Computed values

Calculations on trigonal Ru3Mn8Ta in P3m1 with DFT (r2SCAN) yield a states at the Fermi level per eV per atom of its element (Ta 5d) of 0.69, a states at the Fermi level per eV per atom of its element (Mn 3d) of 0.56 and a states at the Fermi level per eV per atom of its element (Ru 4d) of 0.78. With DFT (r2SCAN), we obtain for hexagonal SnFeHf in P-62m a states at the Fermi level per eV per atom of its element (Hf 5d) of 0.28, a states at the Fermi level per eV per atom of its element (Fe 3d) of 0.56, a states at the Fermi level per eV per atom of its element (Sn 5s) of 0.008 and a states at the Fermi level per eV per atom of its element (Sn 5p) of 0.11. With DFT (r2SCAN), we obtain for orthorhombic PdBaAs2 in Cmcm a states at the Fermi level per eV per atom of its element (Ba 5d) of 0.16, a states at the Fermi level per eV per atom of its element (Pd 4d) of 0.24, a states at the Fermi level per eV per atom of its element (As 4s) of 0.025 and a states at the Fermi level per eV per atom of its element (As 4p) of 0.34. Calculations on monoclinic Co2La2Ge2C in C2/m with DFT (r2SCAN) yield a states at the Fermi level per eV per atom of its element (La 5d) of 0.46, a states at the Fermi level per eV per atom of its element (La 4f) of 0.087, a states at the Fermi level per eV per atom of its element (Co 3d) of 0.67, a states at the Fermi level per eV per atom of its element (Ge 4s) of 0.018, a states at the Fermi level per eV per atom of its element (Ge 4p) of 0.29 and a states at the Fermi level per eV per atom of its element (C 2p) of 0.18. Calculations on CoIrGe in Pnma with DFT (r2SCAN) yield a states at the Fermi level per eV per atom of its element (Co 3d) of 0.77, a states at the Fermi level per eV per atom of its element (Ir 5d) of 0.38, a states at the Fermi level per eV per atom of its element (Ge 4s) of 0.027 and a states at the Fermi level per eV per atom of its element (Ge 4p) of 0.17. Calculations on orthorhombic ZnAgLa2 in Pmm2 with DFT (r2SCAN) yield a states at the Fermi level per eV per atom of its element (La 5d) of 0.94, a states at the Fermi level per eV per atom of its element (La 4f) of 0.12, a states at the Fermi level per eV per atom of its element (Ag 4d) of 0.062 and a states at the Fermi level per eV per atom of its element (Zn 3d) of 0.012. Calculations on monoclinic Mn3Te4 in C2/m with DFT (r2SCAN) yield a states at the Fermi level per eV per atom of its element (Mn 3d) of 0.15, a states at the Fermi level per eV per atom of its element (Te 5s) of 0.005 and a states at the Fermi level per eV per atom of its element (Te 5p) of 0.55. With DFT (r2SCAN), we obtain for tetragonal Pt2PdCa5 in I4/mcm a states at the Fermi level per eV per atom of its element (Ca 3d) of 0.26, a states at the Fermi level per eV per atom of its element (Pd 4d) of 0.068 and a states at the Fermi level per eV per atom of its element (Pt 5d) of 0.11. With DFT (r2SCAN), we obtain for orthorhombic CuScSi2 in Cmcm a states at the Fermi level per eV per atom of its element (Sc 3d) of 0.34, a states at the Fermi level per eV per atom of its element (Cu 3d) of 0.036 and a states at the Fermi level per eV per atom of its element (Si 3p) of 0.091. Calculations on orthorhombic CoFeP in Pnma with DFT (r2SCAN) yield a states at the Fermi level per eV per atom of its element (Fe 3d) of 0.44, a states at the Fermi level per eV per atom of its element (Co 3d) of 0.22 and a states at the Fermi level per eV per atom of its element (P 3p) of 0.046. Calculations on Ruddlesden-Popper Fe2Sr3O7 with r²SCAN+U yield a states at the Fermi level per eV per atom of its element (Sr 4d) of 0.005, a states at the Fermi level per eV per atom of its element (Fe 3d) of 0.11 and a states at the Fermi level per eV per atom of its element (O 2p) of 0.12. With DFT (r2SCAN), we obtain for orthorhombic Rh5VTi2 in Pbam a states at the Fermi level per eV per atom of its element (Ti 3d) of 0.34, a states at the Fermi level per eV per atom of its element (V 3d) of 1.15 and a states at the Fermi level per eV per atom of its element (Rh 4d) of 0.39.